Computed values

Formula; Case; Method; Remark; Result
m-Hf0.5Zr0.5O2 (-111) slab in vacuum (P21/c, 5 cation layers); hafnium planes alternating with zirconium planes, each surface carrying 4 NH in place of 4 O per 44 Å² cell; r2SCAN+rVV10; not checked against measurements; "mean bond length of O bound to 4 cations (at the surface) 2.18 Å; mean Bader charge of O bound to 4 cations (at the surface) -1.36 e"
the reaction Ru(acac)2(CO)2* → Ru(acac)(CO)2* + acac* on Ru(0001) precovered with 7.5 O per nm²; 1.59 nm² cell, acac: acetylacetonate; RPBE//rev-vdW-DF2; "only an estimate, as no saddle converged; the clean surface's value is doubtful"; energy of the transition state less that on the clean surface, both relative to the gas 1.16 eV
amorphous ternary oxide containing gallium and zinc in a mole ratio of 2 to 1; "O atom (bonded to 2 Ga and 1 Zn; 2.34 Å from the defect) at an O vacancy (charge +2; the missing O was bonded to 3 Ga; nearest metals Ga at 2.1 Å, Ga at 2.1 Å, Ga at 2.6 Å, Ga at 2.8 Å and Zn at 2.9 Å)"; r2SCAN; "not checked against measurements; a learned potential made the glass; without the cell's charged background, about 0.2 eV higher per unit of positive charge; with the core hole its sign may differ"; "initial-state O 1s binding-energy shift (relative to its element's mean in the defect-free film) 0.48 eV; initial-state O 1s binding-energy shift (relative to the same atom without the defect) 0.61 eV"
InGaZnO4 (amorphous, surface OH: 6.9 nm⁻²); gain peak (mostly the O-H stretch of weakly hydrogen-bonded OH bonded to two Zn) in the infrared difference spectrum (after less before, reacting groups only, field normal to the surface, 20 cm-1 line width) of the step O-H* + O-AlCl2* → (O)2AlCl* + HCl (earlier: AlCl3 monomer binds at O-H and loses Cl as HCl), 1.2 nm² surface cell; r2SCAN+rVV10; "not checked against measurements; one small patch, and a learned potential made the glass; other bonds also changed, which the equation doesn't show; the product may have lower forms"; infrared intensity gained (per cell, as that of one line of the same height) 75 km/mol